Computed values

- amorphous In-Zn oxide (In:Zn = 1:3), O atom (bonded to 1 In and 3 Zn; 2.93 Å from the defect) at an O vacancy (charge +2; the missing O was bonded to 1 In and 3 Zn; nearest metals Zn at 2.1 Å, Zn at 2.1 Å, In at 2.5 Å, Zn at 2.8 Å and In at 3.3 Å): r2SCAN (remark: such values missed their lab check; a learned potential made the glass) quadrupole coupling C_Q of ¹⁷O -2.77 MHz, field-gradient asymmetry η 0.55
- the reaction SiHCl3* → SiHCl2* + Cl* on Si-terminated NiSi2(111) precovered with 7.8 CO per nm², 1.15 nm² cell: harmonic transition-state theory on optB88-vdW//rev-vdW-DF2 (remark: the same calculation in rev-vdW-DF2 missed its lab check on clean surfaces' barriers; the surface itself rearranges; the layer rearranges into a lower form than its reference; the layer has a lower arrangement that the search missed; counts from the reactant's rearranged layer; the top may be too high, as its layer is in a higher form than the reactant's; the layer is metastable; the barrier may be too low, as DFT didn't follow the whole path) log10 of the forward rate constant in s⁻¹ (200 °C) -11.9, log10 of the forward rate constant in s⁻¹ (300 °C) -7.5, log10 of the forward rate constant in s⁻¹ (400 °C) -4.5
- amorphous In-Ga-Zn-O (In:Ga:Zn = 1:4:1), Ga atom (neighbours O at 1.77, 1.87 and 1.90 Å; H at 1.74 Å; nearest metal Ga at 3.15 Å; 1.74 Å from the defect) at an O vacancy holding one H (charge +1; as H on metal; the missing O was bonded to 1 In and 2 Ga; nearest metals Ga at 1.8 Å, Ga at 1.9 Å, In at 2.4 Å, Ga at 3.2 Å and Ga at 3.5 Å): HSE06 ΔSCF on r2SCAN geometries (remark: not checked against measurements; a learned potential made the glass; without the cell's charged background, about 0.2 eV higher per unit of positive charge) core-level Ga 2p binding-energy shift (relative to its element's mean in the defect-free film) 0.41 eV
- ferroelectric orthorhombic hafnium dioxide, complex formed by an Al substitutional on Hf and an Al substitutional on Hf, charge -1, spin 1/2, about C1 symmetry, nucleus: O with 1 Al at 2.03 Å, 2 Hf at 2.05 to 2.16 Å and 1 O at 2.23 Å, 2.23 Å from the atom with the most spin: r2SCAN on HSE06 geometries (remark: this charge is never the stable one; the electron may be partly the host's own; in a test radical the isotropic part was over 25% off the all-electron value) isotropic ¹⁷O hyperfine coupling a -71.3 MHz, axial ¹⁷O hyperfine coupling b (A∥ = a + 2b) -41.7 MHz
- OH-terminated amorphous SiO2 (4.1 OH/nm²), reaction O-H* + O-Ni(iPr-amd)* → (O)2Ni* + HiPr-amd (later ligand exchange; following O-H* + Ni(iPr-amd)2 → O-Ni(iPr-amd)* + HiPr-amd; the grafted Ni is bonded to one O of the surface; iPr-amd = N,N'-diisopropylacetamidinato), periodic surface cell, 1.45 nm²: r2SCAN+rVV10 (remark: this method missed its lab check on barriers; may be largely strain; one patch of a glass that a learned potential made) activation barrier 0.20 eV, reverse barrier (from the adsorbed products) 0.63 eV, overall barrier (largest rise from any state to a later one, desorption included) 2.58 eV
- a-Ga-Zn-O (cation ratio Ga:Zn = 1:5), Zn atom (neighbours O at 1.91, 2.02 and 2.03 Å; H at 1.70 Å; nearest metal Zn at 2.79 Å; 1.7 Å from the defect) at an O vacancy holding two H (charge 0; as two H on metals; the missing O was bonded to 1 Ga and 3 Zn; nearest metals Ga at 1.8 Å, Zn at 2.0 Å, Zn at 2.7 Å, Zn at 2.8 Å and Zn at 3.1 Å): LAK ΔSCF on r2SCAN geometries (remark: not checked against measurements; a learned potential made the glass) core-level Zn 2p binding-energy shift (relative to its element's mean in the defect-free film) 0.10 eV
- SrF2 (111) surface, reaction SrBr* + F* + SiBr4(g) → SrBr2* + SiFBr3(g) at a top Sr atom (originally bonded to 7 F), 1.29 nm^2 surface supercell: HSE06-D3(BJ)//r2SCAN+rVV10 (remark: not checked against measurements; a state may be metastable) reaction energy of the ligand's uptake -0.77 eV
- amorphous Ga-Zn oxide (Ga:Zn = 1:1), Zn atom (with a share of the trapped electrons; neighbours O at 2.00, 2.09 and 2.17 Å; nearest metal Ga at 2.44 Å; 5.45 Å from the defect) at an O vacancy holding one H (charge -1; as H on metal; the missing O was bonded to 2 Ga and 1 Zn; nearest metals Zn at 1.7 Å, Ga at 1.9 Å, Zn at 2.5 Å, Zn at 3.0 Å and Ga at 3.1 Å): HSE06 on r2SCAN geometries (remark: such values missed their lab check; a learned potential made the glass; metals trap two of the electrons; includes a lasting rearrangement of the glass) quadrupole coupling C_Q of ⁶⁷Zn -22.4 MHz, field-gradient asymmetry η 0.29
- aluminium nitride, complex formed by a Sc substitutional on Al and a S substitutional on N, charge 0, spin 1/2, about Cs symmetry, nucleus: Al with 4 N at 1.84 to 1.91 Å, 3.1 Å from the atom with the most spin, mean of 2 alike: r2SCAN on HSE06 geometries net spin on the atom (in its Voronoi cell) 0.038 electrons
- ScF3(100) at its fivefold site, reaction Sc(CF3COO)* + 2 F* → Sc vacancy + ScF2(CF3COO)(g) at a top Sc atom (originally bonded to 5 F), 1.62 nm² cell: rev-vdW-DF2//r2SCAN+rVV10 (remark: not checked against measurements; includes a rearrangement of the surface; the vacancy's form may be peculiar to r2SCAN+rVV10) desorption energy of the etch product 5.36 eV
- monoclinic ZrO2 [P21/c], Pd on Zr's site, charge +2, spin 1, about C1 symmetry, nucleus: O with 3 Zr at 2.06 to 2.14 Å, 4.75 Å from the atom with the most spin: HSE06 (remark: a lower, rearranged state exists; the sign means little, as η is near 1) quadrupole coupling eQVzz/h of ¹⁷O -0.54 MHz, field-gradient asymmetry η 0.96
- out-diffusion of N at the C54-TiSi2(131) surface terminated by both Si and Ti, lattice constants a < b < c, 1.4 N per nm², outward diffusion, most stable site up to 2.15 Å deep to most stable site on the surface: RPBE on rescaled rev-vdW-DF2 geometries (remark: not checked against measurements) overall barrier (without zero-point energy) 0.00 eV